Calculated properties

cubic Rh₂CdS₄ (Fd3̄m); r²SCAN; formation enthalpy: -0.69 eV/atom
MgCdTe2 (R3m); r²SCAN; formation enthalpy: -0.81 eV/atom